Calculated properties

kyanite (Al<sub>2</sub>SiO<sub>5</sub>), Ag-for-Al substitution (Ag<sub>Al</sub>) (site 4 of 4), 1 in 8; optB86b-vdW (remark: doubtful: the moment doesn't fit the electron count, so bands are partly filled on this k-mesh); cell spin magnetic moment 1.5 Bohr magnetons; largest atomic spin magnetic moment 0.596 Bohr magnetons
Ba1 Hf1 N2 [P4/nmm, tetragonal], In-for-Hf substitution (In<sub>Hf</sub>), 1 in 8; TASK (remark: doubtful: the moment doesn't fit the electron count, so bands are partly filled on this k-mesh); cell spin magnetic moment 0.704 Bohr magnetons; largest atomic spin magnetic moment 0.202 Bohr magnetons
Hf1 Pt3 S8 [C2/m, monoclinic], Al-for-Pt substitution (Al<sub>Pt</sub>) (site 2 of 2), 1 in 9; vdW-DF-cx (remark: doubtful); cell spin magnetic moment 0.005 Bohr magnetons; largest atomic spin magnetic moment 0.001 Bohr magnetons
Co1 Ir1 Pt1 [I4mm, tetragonal], Ni-for-Ir substitution (Ni<sub>Ir</sub>), 1 in 18; SOGGA (remark: doubtful); cell spin magnetic moment 0.453 Bohr magnetons